First-principles data

With transition-state theory on rev-vdW-DF2//r2SCAN+rVV10 (no better than guessing on published processes), we obtain for the initial uptake of bis(ethylcyclopentadienyl)ruthenium after the inhibitor butylphosphonic acid (100 Pa; a full layer wherever it stays) on bare Ru(0001) versus amorphous Ta2O5 with 4.7 OH per nm² (precursor at 10 Pa) (remark: this method missed its lab check on sticking probabilities; first steps on ideal surfaces, not a film's selectivity; one patch of a glass that a learned potential made; the slab has a lower form; this approach missed its lab check on selectivity; uptake on Ru(0001) may be too low; uptake on Ta2O5 may be too low) a decadic logarithm of the uptake rate ratio r(Ru(0001))/r(Ta₂O₅) at 150 °C of -14.0 and a decadic logarithm of the uptake rate ratio r(Ru(0001))/r(Ta₂O₅) at 250 °C of -11.2.